Crystal & Space group & System & Method & Computed band gap Eg [eV] & observed \\
\hline
dizirconium carbide & C2/m, no. 12 & - & HSE06 & 0.0 & - \\
RuRhAl2 intermetallic & Fm-3m, no. 225 & on the lattice of RuNiAl2 & optB88-vdW & 0.0 & - \\
Zn3SSeTe & Cm & +1.12% shear strain between [001] and [010] & HSE06 & 2.1 & - \\
Cd3SSe2 & I-4m2, no. 119 & - & LAK & 1.5 & - \\
Zn5CdS4Se2 & P3m1, no. 156 & - & DD-PBE0 & 2.6 & - \\
B2PAs & I-42d, no. 122 & -4.5% uniaxial strain along [110], other dimensions held & HSE06 & 1.4 & - \\
CaZr2Pt2 intermetallic & I4/mmm, no. 139 & - & HSEsol & 0.0 & - \\
γ-H4NBr & P4/nmm, no. 129 & -0.75% uniaxial strain along [100] & HSE06+D3 & 5.7 & - \\
Pb5S4Te & R-3m & +2% biaxial strain in the (11-20) plane, other dimensions held & PBEsol & 0.3 & - \\
In4AlPAs4 & Imm2 & +2% uniaxial strain along [100] & HSEsol & 0.9 & - \\
Ba4Zr3O10 (barium zirconium oxide) & I4/mmm, no. 139 & - & r2SCAN+rVV10 & 3.7 & - \\
3R-indium monoselenide & - & +1.12% shear strain between [1-100] and [11-20] & DD-RSH-CAM & 1.5 & unstrained InSe (γ, R3m): band gap = 1.26 eV (single crystal, 300 K, direct) \\
FrYTe2 (francium yttrium telluride) & P63/mmc, no. 194 & - & HISS & 2.3 & - \\
Ga2InP2As & I-4m2, no. 119 & - & SCAN & 1.0 & - \\
AgZnSbO4 & I-4 & - & HSE06 & 2.3 & - \\
NaYBi2O6 (sodium yttrium bismuth oxide) & R3, no. 146 & on the lattice of NaScBi2O6 & DD-RSH-CAM & 2.4 & - \\